At the PBEsol level, 3C-SiC (#216) shows an energy relative to the P3m1 structure of 0.74 meV/atom.